When magnesium-doped GaAs (F-43m) with a dopant concentration of 8.1×10²⁰ atoms/cm³ (3.7% of the gallium replaced) (periodic array of neutral dopants, at the undoped r2SCAN lattice, no spin-orbit coupling) is calculated with HSE06 on r2SCAN geometries (remark: not checked against measurements), the energy of the conduction valley at L relative to the band edge (undoped host) is 0.405 eV and the change on doping in the energy of the conduction valley at L relative to the band edge is 0.010 eV.
We ran LAK on r2SCAN geometries on zinc-doped GaAs (F-43m) with a dopant concentration of 6.9×10²⁰ atoms/cm³ (3.12% of the gallium replaced) (periodic array of neutral dopants, at the undoped r2SCAN lattice, no spin-orbit coupling) (remark: not checked against measurements) and found that its energy of the conduction valley at L relative to the band edge (undoped host) is 0.269 eV and its change on doping in the energy of the conduction valley at L relative to the band edge is 0.007 eV.
When SiGe (F-43m) with P on 3.12% of the Si sites (7.3×10²⁰ cm⁻³) (ordered alloy, periodic array of neutral dopants, at the undoped r2SCAN lattice, no spin-orbit coupling) is calculated with r2SCAN (remark: not checked against measurements), the energy of the conduction valley at L relative to the band edge (undoped host) is 0.421 eV and the change on doping in the energy of the conduction valley at L relative to the band edge is -0.024 eV.
We ran TASK on r2SCAN geometries on GaAs (F-43m) with a substitutional zinc concentration of 1.4×10²¹ cm⁻³ (6.25% of the gallium sublattice) (periodic array of neutral dopants, at the undoped r2SCAN lattice, no spin-orbit coupling) (remark: not checked against measurements) and found that its energy of the conduction valley at L relative to the band edge (undoped host) is 0.340 eV and its change on doping in the energy of the conduction valley at L relative to the band edge is -0.014 eV.
We ran LAK on r2SCAN geometries on GaAs (F-43m) with a substitutional carbon concentration of 1.4×10²¹ cm⁻³ (6.25% of the arsenic sublattice) (periodic array of neutral dopants, at the undoped r2SCAN lattice, no spin-orbit coupling) (remark: not checked against measurements) and found that its energy of the conduction valley at L relative to the band edge (undoped host) is 0.276 eV and its change on doping in the energy of the conduction valley at L relative to the band edge is 0.218 eV.
We ran r2SCAN on bismuth-doped SiGe (F-43m) with a dopant concentration of 3.7×10²⁰ atoms/cm³ (1.56% of the silicon replaced) (ordered alloy, periodic array of neutral dopants, at the undoped r2SCAN lattice, no spin-orbit coupling) (remark: not checked against measurements) and found that its energy of the conduction valley at L relative to the band edge (undoped host) is 0.421 eV and its change on doping in the energy of the conduction valley at L relative to the band edge is -0.023 eV.
We ran LAK on r2SCAN geometries on GaAs (F-43m) with Si on 3.7% of the As sites (8.1×10²⁰ cm⁻³) (periodic array of neutral dopants, at the undoped r2SCAN lattice, no spin-orbit coupling) (remark: not checked against measurements) and found that its energy of the conduction valley at L relative to the band edge (undoped host) is 0.272 eV and its change on doping in the energy of the conduction valley at L relative to the band edge is -0.016 eV.
When SiGe (F-43m) with B on 3.7% of the Si sites (8.7×10²⁰ cm⁻³) (ordered alloy, periodic array of neutral dopants, at the undoped r2SCAN lattice, no spin-orbit coupling) is calculated with r2SCAN (remark: not checked against measurements), the energy of the conduction valley at L relative to the band edge (undoped host) is 0.421 eV and the change on doping in the energy of the conduction valley at L relative to the band edge is -0.034 eV.
When SiGe (F-43m) with a substitutional phosphorus concentration of 1.5×10²¹ cm⁻³ (6.25% of the germanium sublattice) (ordered alloy, periodic array of neutral dopants, at the undoped r2SCAN lattice, no spin-orbit coupling) is calculated with TASK on r2SCAN geometries (remark: not checked against measurements), the energy of the conduction valley at L relative to the band edge (undoped host) is 0.541 eV and the change on doping in the energy of the conduction valley at L relative to the band edge is -0.010 eV.
We ran r2SCAN on nitrogen-doped SiGe (F-43m) with a dopant concentration of 7.3×10²⁰ atoms/cm³ (3.12% of the germanium replaced) (ordered alloy, periodic array of neutral dopants, at the undoped r2SCAN lattice, site symmetry 3m, no spin-orbit coupling) (remark: not checked against measurements) and found that its energy of the conduction valley at L relative to the band edge (undoped host) is 0.421 eV.
When SiGe (F-43m) with a substitutional antimony concentration of 1.5×10²¹ cm⁻³ (6.25% of the germanium sublattice) (ordered alloy, periodic array of neutral dopants, at the undoped r2SCAN lattice, no spin-orbit coupling) is calculated with r2SCAN (remark: not checked against measurements), the energy of the conduction valley at L relative to the band edge (undoped host) is 0.421 eV and the change on doping in the energy of the conduction valley at L relative to the band edge is 0.019 eV.
When GaAs (F-43m) with C on 3.12% of the As sites (6.9×10²⁰ cm⁻³) (periodic array of neutral dopants, at the undoped r2SCAN lattice, no spin-orbit coupling) is calculated with LAK on r2SCAN geometries (remark: not checked against measurements), the energy of the conduction valley at L relative to the band edge (undoped host) is 0.269 eV and the change on doping in the energy of the conduction valley at L relative to the band edge is 0.195 eV.
When GaAs (F-43m) with a substitutional cadmium concentration of 1.4×10²¹ cm⁻³ (6.25% of the gallium sublattice) (periodic array of neutral dopants, at the undoped r2SCAN lattice, no spin-orbit coupling) is calculated with LAK on r2SCAN geometries (remark: not checked against measurements), the energy of the conduction valley at L relative to the band edge (undoped host) is 0.276 eV and the change on doping in the energy of the conduction valley at L relative to the band edge is 0.004 eV.
When thallium-doped SiGe (F-43m) with a dopant concentration of 7.3×10²⁰ atoms/cm³ (3.12% of the silicon replaced) (ordered alloy, periodic array of neutral dopants, at the undoped r2SCAN lattice, no spin-orbit coupling) is calculated with LAK on r2SCAN geometries (remark: not checked against measurements), the energy of the conduction valley at L relative to the band edge (undoped host) is 0.451 eV and the change on doping in the energy of the conduction valley at L relative to the band edge is 0.008 eV.
When SiGe (F-43m) with a substitutional antimony concentration of 1.5×10²¹ cm⁻³ (6.25% of the silicon sublattice) (ordered alloy, periodic array of neutral dopants, at the undoped r2SCAN lattice, no spin-orbit coupling) is calculated with LAK on r2SCAN geometries (remark: not checked against measurements), the energy of the conduction valley at L relative to the band edge (undoped host) is 0.450 eV and the change on doping in the energy of the conduction valley at L relative to the band edge is -0.003 eV.
We ran r2SCAN on beryllium-doped GaAs (F-43m) with a dopant concentration of 8.1×10²⁰ atoms/cm³ (3.7% of the gallium replaced) (periodic array of neutral dopants, at the undoped r2SCAN lattice, no spin-orbit coupling) (remark: not checked against measurements) and found that its energy of the conduction valley at L relative to the band edge (undoped host) is 0.410 eV and its change on doping in the energy of the conduction valley at L relative to the band edge is -0.015 eV.